Task: estimate the r²SCAN result for the (110) face of Pd₄B (C2/c).
Answer: surface formation energy 1.60 J m⁻²

Q: What does r²SCAN give for the (110) surface of ZrFeAl (Amm2)?
A: The surface formation energy is 2.00 J m⁻².

Task: estimate the r2SCAN+rVV10 result for the (011̄5) face of HfNb₂C₂ (R3̄m).
Answer: surface formation energy 2.50 J m⁻²

Q: What does r²SCAN give for the (101̄0) face of AlTi₂V₂N₃ (P6₃/mmc)?
A: The surface formation energy is 1.83 J m⁻².